r2SCAN ΔSCF on r2SCAN+rVV10 geometries predicts that a surface Y atom (bonded to 5 O, and to O of the adsorbate; 1.5 Å below the adsorbate-free surface's top heavy atom; one of 2 alike) beside reacted hexafluoroacetylacetone (enol) (split into C5HF6O2 (on Y) and H (on O)) on hydroxylated (111)-oriented slab of bixbyite Y2O3 with 3.1 bridged OH groups per nm² (coverage 0.52 × 10¹⁴ cm⁻²) (remark: its lab check passed, but had no case like this; other products may be lower; less sure for a transition metal in a compound) has an Y 3d5/2 core-level shift with respect to the substrate line of 0.33 eV, a ΔBE_initial(Y 3d5/2) vs. substrate peak of 0.32 eV and a final-state contribution to the Y 3d5/2 core-level shift relative to the substrate peak of 0.01 eV.